1. NiVF6 (space group R-3, no. 148), on the lattice of NiWF6: r²SCAN average nearest-neighbor distance ⟨dNN⟩ 1.875 Å, mean V-site bond distance (CN = 6) 1.857 Å
2. CrRu2Ga (space group Fm-3m, no. 225), on the lattice of CrMn2Ga: r²SCAN (remark: doubtful) average nearest-neighbor distance ⟨dNN⟩ 2.659 Å, mean Ru-site bond distance (CN = 8) 2.659 Å
3. MnAl (space group Pm-3m, no. 221), +1.6% biaxial strain in the (110) plane, other dimensions held: r²SCAN average nearest-neighbor distance ⟨dNN⟩ 2.644 Å, minimum first-shell distance around Al 2.644 Å, longest Al–neighbour distance in the first coordination sphere 2.672 Å
4. Cd4ZnSeTe4 (space group I-4m2), -2.25% biaxial strain in the (001) plane, other dimensions held: HSE06 average nearest-neighbor distance ⟨dNN⟩ 2.702 Å, minimum first-shell distance around Cd 2.651 Å, longest Cd–neighbour distance in the first coordination sphere 2.789 Å
5. BaZrO3 (space group Imma, no. 74): HSE06 (remark: doubtful: two programs disagree under PBEsol) average nearest-neighbor distance ⟨dNN⟩ 2.256 Å, mean Ba-site bond distance (CN = 5) 2.919 Å
6. SnSSe (space group I212121, no. 24), on the lattice of GeSSe: r²SCAN average nearest-neighbor distance ⟨dNN⟩ 2.434 Å, mean Sn-site bond distance (CN = 4) 2.452 Å
7. TiIr3 (space group Pm-3m), on the lattice of TiNi3: r²SCAN average nearest-neighbor distance ⟨dNN⟩ 2.526 Å, mean Ir-site bond distance (CN = 12) 2.526 Å
8. SnSiC (space group Imm2, no. 44), on the lattice of GeSiC: r²SCAN average nearest-neighbor distance ⟨dNN⟩ 2.026 Å, Sn-site bond distance averaged over the first neighbor shell 2.075 Å
9. PtPd3 (space group Pm-3m, no. 221), on the lattice of PtNi3: r²SCAN average nearest-neighbor distance ⟨dNN⟩ 2.562 Å, mean Pd-site bond distance (CN = 12) 2.562 Å
10. SrIr3B2 (space group P6/mmm, no. 191), on the lattice of BaIr3B2: PBEsol average nearest-neighbor distance ⟨dNN⟩ 2.333 Å, mean Sr-site bond distance (CN = 20) 3.225 Å
11. L12 VPd3, +2.25% uniaxial strain along [111], other dimensions held: r²SCAN (remark: not the ground state) average nearest-neighbor distance ⟨dNN⟩ 2.741 Å, minimum first-shell distance around Pd 2.741 Å, longest Pd–neighbour distance in the first coordination sphere 2.783 Å
12. BaCdCO3F2 (space group P63/m, no. 176), on the lattice of BaZnCO3F2: r²SCAN average nearest-neighbor distance ⟨dNN⟩ 1.804 Å, mean Cd-site bond distance (CN = 5) 2.251 Å